SevenNet-l3i5 (machine-learned potential) run on rhombohedral hafnium tantalum carbide (HfTaC2) (R-3m) finished: formation energy = -0.87 eV per atom
PBEsol run on hieratite (KSF) finished: formation energy = -3.19 eV per atom [measured: formation enthalpy -2956 kJ/mol (298 K)]